First-principles data

Compound, System, Method, Remark, Bulk modulus (Voigt–Reuss–Hill average) [GPa], G_VRH [GPa]
"monoclinic (P21/c) HfO2 with Al on 12.5% of the cation sites and compensating vacancies on 3.12% of the O sites, with the dopants filling adjacent cation planes in turn, normal to the polar phase's a axis", "stress-free, Hf28Al4O62 cell", r2SCAN+rVV10, not checked against measurements, 169, 80
"ZrO2:(Zn,W) in the polar Pca2₁ phase, on 3.12% and 3.12% of cation sites respectively", "stress-free, one quasi-random Zr30ZnWO64 cell", PBEsol, not checked against measurements, 195, 97